Simulation summary

Q: What does TPSS give for tetragonal KLaZr2O6 (I-42m) (remark: doubtful: it includes the strain energy of another functional's geometry)?
A: The formation energy is -3.24 eV/atom.

Task: estimate the SCAN+rVV10 result for the (001) surface of monoclinic K2HgCl4 (C2/m) (t_film = 20.6 Å).
Answer: ionization potential 6.18 eV

Task: estimate the HSE06 result for a neutral Mo vacancy (site 4 of 4) in tetragonal TaMo3 (P4/mmm) (32-atom simulation cell).
Answer: density of states within about 0.4 eV of the Fermi level 0.497 states/eV per atom

Q: What does SCAN+rVV10 give for the (010) surface of orthorhombic ordered BaSe0.5Te0.5 (Pmmn) (t_film = 16.9 Å)?
A: The computed smallest direct gap is 1.942 eV.

Q: What does r2SCAN give for the (10-10) surface of HfPtGe (P-62m) (5.8 Å film)?
A: The computed band gap is 0.00 eV.

Task: estimate the PBEsol result for a (11-20)-oriented slab of LaAl2Ge2 (~8 Å thick).
Answer: density of states within about 0.2 eV of the Fermi level 0.535 states/eV per atom

Task: estimate the PBEsol result for monoclinic magnesium metagermanate (Cm).
Answer: density 4.448 g/cm³, mean distance to the nearest neighbour 1.831 Å, lattice constant a 12.45 Å, lattice constant b 2.977 Å, lattice constant c 6.019 Å and β of the conventional cell 104.0 °
Experiment gives MgGeO3 (ilmenite, R-3) a density of 4.97 g/cm³.

Q: What does optB88-vdW give for the (001) surface of orthorhombic TiTaB3 (Cmcm) (t_film = 10.7 Å)?
A: The density of states within about 0.2 eV of the Fermi level is 0.304 states/eV per atom.

Task: estimate the HSE06 result for Cl replacing S in monoclinic BaCoSO (P21/m) (1-in-8 replacement).
Answer: substitution energy 0.61 eV

Task: estimate the PET-OMat-S (machine-learned potential) result for Ir replacing Al in H-phase Ti2AlC (1-in-8 replacement).
Answer: substitution energy 0.21 eV

Q: What does r2SCAN give for tetragonal Sc5SnSe4 (I4/m)?
A: The density of states within about 0.4 eV of the Fermi level is 0.521 states/eV per atom.

Task: estimate the optB88-vdW result for the (110) surface of orthorhombic LaTaN2O (Pmc21) (t_film = 9.9 Å) (remark: doubtful: it includes the strain energy of another functional's geometry).
Answer: surface energy 2.04 J/m2